DFT results

formula, symmetry, case, functional, remark, result
NiFe, P-6m2, -1.6% uniaxial strain along [1-100], SevenNet-l3i5 (machine-learned potential), -, "strain energy Es 0.846 meV/atom; σ (uniaxial, tension positive) -1.435 GPa"
orthorhombic Ge₂N₂O, #36, under biaxial strain of -1.2% in the (100) plane, DFT-PBEsol, -, strain energy Es 2.632 meV/atom; mean in-plane stress (negative in compression) -2.125 GPa; hole effective mass (harmonic mean over directions) 1.792 mₑ
zinc-blende ZnO, -, under biaxial strain of -2% in the (111) plane, PBEsol+D3(BJ), -, strain energy Es 6.452 meV/atom; mean in-plane stress (negative in compression) -4.761 GPa
rhombohedral ordered Ga₀.₅Al₀.₅Sb, #160, uniaxially strained by -2.25% along [0001], DFT (LDA), -, "strain energy Es 4.524 meV/atom; σ (uniaxial, tension positive) -2.287 GPa"
tetragonal Ba₂ZrSnO₆, #123, under biaxial strain of +3% in the (100) plane, rigid-ion Morse (force field), -, strain energy Es 26.11 meV/atom; mean in-plane stress (negative in compression) 9.003 GPa
Hf2CrN3, P-3m1, +3% biaxial strain in the (0001) plane, PET-OMat-S (machine-learned potential), -, strain energy Es 23.79 meV/atom; mean in-plane stress (negative in compression) 11.64 GPa
rhombohedral InCu₃O₂, #166, "under biaxial strain of +3.6% in the (0001) plane, other dimensions fixed", DFT-r2SCAN, -, strain energy Es 13.32 meV/atom; mean in-plane stress (negative in compression) 3.707 GPa
hexagonal Na₂LiSbO₄, #187, under biaxial strain of +1% in the (0001) plane, DFT-PBE, -, strain energy Es 1.311 meV/atom; mean in-plane stress (negative in compression) 1.557 GPa
monoclinic Hg₆S₂SeTe₃, #8, under biaxial strain of -2% in the (001) plane, DFT (LDA), -, strain energy Es 4.603 meV/atom; mean in-plane stress (negative in compression) -1.235 GPa
zinc-blende AlAs, F-43m, -3% biaxial strain in the (001) plane, PET-OMat-S (machine-learned potential), -, strain energy Es 15.19 meV/atom; mean in-plane stress (negative in compression) -3.532 GPa
tetragonal PbSnNb₂O₆, #123, under biaxial strain of +2.4% in the (100) plane, DFT-PBEsol, doubtful, strain energy Es 16.48 meV/atom
orthorhombic ordered Sn₀.₅Ge₀.₅O₂, #65, uniaxially strained by -1.5% along [010], DFT-r2SCAN, -, "strain energy Es 3.724 meV/atom; σ (uniaxial, tension positive) -7.048 GPa"
trigonal ordered Ge₀.₇₅Si₀.₂₅, #156, "under uniaxial strain of +2.4% in the [11̄00] direction, other dimensions fixed", PET-OMAD-S (machine-learned potential), -, "strain energy Es 5.143 meV/atom; σ (uniaxial, tension positive) 3.033 GPa"
tetragonal Cd₇Si, #123, "under uniaxial strain of +1% in the [001] direction, other dimensions fixed", DFT-PBEsol, "doubtful: the k-mesh, or the interpolation on it, may be too coarse", strain energy Es 0.283 meV/atom
C40 TaSi₂, -, under biaxial strain of -1.5% in the (112̄0) plane, MACE-MPA-0 (machine-learned potential), -, strain energy Es 12.50 meV/atom; mean in-plane stress (negative in compression) -9.543 GPa
TiO₂(B), -, "under biaxial strain of +3% in the (001) plane, other dimensions fixed", GFN1-xTB (tight binding), -, strain energy Es 18.47 meV/atom; mean in-plane stress (negative in compression) 8.447 GPa
NbSeI2, -, "sheet, -1.2% biaxial strain in its plane", DFT-PBEsol, -, strain energy Es 2.885 meV/atom; avg. in-plane σ2D (tension > 0) -0.752 N/m
orthorhombic Ti₃VO₈, #71, uniaxially strained by +0.5% along [010], CHGNet 0.3.0 (machine-learned potential), -, "strain energy Es 0.246 meV/atom; σ (uniaxial, tension positive) 1.421 GPa"
FePtPdNi, Pmmm, -4.5% biaxial strain in the (010) plane, DFT-PBEsol, doubtful, strain energy Es 56.72 meV/atom
trigonal ordered Cd₀.₂₅Zn₀.₇₅S, #156, under biaxial strain of -1.5% in the (0001) plane, Stillinger-Weber (force field), -, strain energy Es 3.664 meV/atom; mean in-plane stress (negative in compression) -1.796 GPa
rhombohedral Sc₄In₂AlN₇, #160, uniaxially strained by +1.5% along [0001], PET-OMat-S (machine-learned potential), -, "strain energy Es 2.763 meV/atom; σ (uniaxial, tension positive) 5.158 GPa"
wurtzite MgS, P63mc, +1.6% biaxial strain in the (0001) plane, PET-OMat-S (machine-learned potential), -, strain energy Es 3.177 meV/atom; mean in-plane stress (negative in compression) 1.375 GPa
tetragonal Ba₃ZrTi₂O₉, #123, applied [100]–[001] shear of +4.5%, rigid-ion Morse (force field), -, strain energy Es 9.423 meV/atom; shear component of the stress tensor 4.968 GPa
GaAl5As6, Pmm2, -3% biaxial strain in the (001) plane, PET-OMat-S+D3(BJ) (machine-learned potential), -, strain energy Es 14.43 meV/atom; mean in-plane stress (negative in compression) -3.515 GPa
tetragonal BaSrTi₂O₆, #123, under biaxial strain of -0.75% in the (001) plane, DFT (LDA), -, strain energy Es 1.912 meV/atom; mean in-plane stress (negative in compression) -3.154 GPa
3C-SiC, F-43m, +1.2% uniaxial strain along [110], DFT-PBEsol, -, "strain energy Es 2.042 meV/atom; σ (uniaxial, tension positive) 5.270 GPa"
tetragonal AgBiOTe, #129, applied [100]–[001] shear of +3.38%, DFT-PBEsol, -, strain energy Es 2.603 meV/atom; shear component of the stress tensor 1.205 GPa
monoclinic Y₆ScInN₈, #12, applied [001]–[010] shear of +1.8%, DFT-PBE, -, strain energy Es 1.578 meV/atom; shear component of the stress tensor 1.990 GPa
orthorhombic ordered Hf₀.₅Ti₀.₅O₂, #18, applied [100]–[010] shear of +3%, DFT-PBEsol, -, strain energy Es 3.573 meV/atom; shear component of the stress tensor 3.431 GPa
monoclinic ordered Sn₀.₂₅Ge₀.₁₂₅Si₀.₆₂₅, #6, under biaxial strain of +4.5% in the (100) plane, SevenNet-l3i5 (machine-learned potential), -, strain energy Es 35.63 meV/atom; mean in-plane stress (negative in compression) 5.026 GPa
tetragonal Sr₃Ti₂SnO₉, #123, uniaxially strained by +2.4% along [100], rigid-ion Morse (force field), -, "strain energy Es 4.164 meV/atom; σ (uniaxial, tension positive) 4.309 GPa"
trigonal MgCd₃Zn₂Te₆, #156, under biaxial strain of +1% in the (0001) plane, SevenNet-l3i5+D3(BJ) (machine-learned potential), -, strain energy Es 1.404 meV/atom; mean in-plane stress (negative in compression) 0.685 GPa